Computed values

At the r²SCAN+rVV10 level, monoclinic Ba15Fe8KS32 (Cm) shows a modulus of elasticity in shear of 19 GPa and a Young modulus of 49 GPa. At the r²SCAN+rVV10 level, tetragonal Cd6S4Se4Sn (P-42m) shows a modulus of elasticity in shear of 15 GPa and a Young modulus of 42 GPa. At the r2SCAN level, monoclinic Cr6InLu3O24 (C2) shows a modulus of elasticity in shear of 19 GPa and a Young modulus of 54 GPa. According to PBEsol, orthorhombic In5Rh6Ta (Cmmm) has a modulus of elasticity in shear of 68 GPa and a Young modulus of 181 GPa. According to r2SCAN, cubic AsFeMn (F-43m) has a modulus of elasticity in shear of 56 GPa and a Young modulus of 139 GPa. At the r2SCAN level, Sc2Fe2I (P63/mmc) shows a modulus of elasticity in shear of 34 GPa and a Young modulus of 87 GPa. According to r²SCAN+rVV10, CaBiMn2GaO8 (P21/m) has a modulus of elasticity in shear of 55 GPa and a Young modulus of 147 GPa. At the r2SCAN level, Ti2Re (I4/mmm) shows a modulus of elasticity in shear of 71 GPa and a Young modulus of 187 GPa.